- Nb3Ru5Ir4 (space group Pmmm): PBEsol bulk modulus 319 GPa
- Fr2TiH6 (space group P-3m1), using the Fr2HfH6 cell parameters: r2SCAN bulk modulus 10 GPa
- Ta6W5Mo (space group Immm): PBEsol bulk modulus 260 GPa
- Pt6Se (space group R-3m): GFN1-xTB (tight binding) bulk modulus 175 GPa
- Ti3MoIr2 (space group P-3m1): MACE-MPA-0 (machine-learned potential) bulk modulus 222 GPa
- Sc4RhCo2Hg (space group R-3m): PET-OMat-S (machine-learned potential) bulk modulus 104 GPa
- BaZn2Si (space group P63/mmc): r2SCAN bulk modulus 48 GPa
- Ru2CuAl6 (space group C2/m), ordered C2/m structure: MACE-MPA-0 (machine-learned potential) bulk modulus 108 GPa
- InAl3PSb3 (space group Pmm2): SOGGA11 bulk modulus 58 GPa
- SC16 gallium monoarsenide (space group Pa-3): r2SCAN bulk modulus 67 GPa; vs observed: GaAs (F-43m): bulk modulus = 76 GPa (polycrystal, 298 K)
- Pd2Au3In2 (space group C2/m): PBEsol bulk modulus 146 GPa
- Mg2GeTe4 (space group I-42m), using the Mg2SiTe4 cell parameters: WC (remark: doubtful: the differences between the cells may be largely numerical noise or rounding) bulk modulus 24 GPa
- YCuTe2 (space group P-3m1): AM05+U bulk modulus 58 GPa
- HgCu5 (space group P-62m): r2SCAN bulk modulus 137 GPa
- Rh4CoSi2 (space group R-3m): MACE-MPA-0 (machine-learned potential) bulk modulus 224 GPa
- Ti2Cu3Ga (space group Cmmm): r2SCAN (remark: doubtful) bulk modulus 133 GPa